Computed values

Task: estimate the HSE06 hybrid DFT result for Sc3Ir2Cd3 (P-62m).
Answer: density of states within about 0.2 eV of the Fermi level 0.482 states/eV per atom, shear modulus (Hill average) 45.45 GPa, Young's modulus (Hill average) 119.1 GPa, elastic constant C11 169.8 GPa, elastic constant C12 88.54 GPa and elastic constant C13 62.17 GPa

Task: estimate the HISS+SOC result for Ti2GaC (R3m, rhombohedral) (+2% strain along [1-100], no Poisson relaxation).
Answer: density of states within about 0.2 eV of the Fermi level 0.213 states/eV per atom and mean Fermi velocity 6.273 10⁵ m/s

Q: What does HSE06+D3(BJ) give for ZrTiSe2Te2 (P3m1)?
A: The density of states within about 0.2 eV of the Fermi level is 0.149 states/eV per atom.

Task: estimate the DFT (PBEsol) result for ZrTiNbSb (I4/mmm, tetragonal).
Answer: density of states within about 0.2 eV of the Fermi level 0.688 states/eV per atom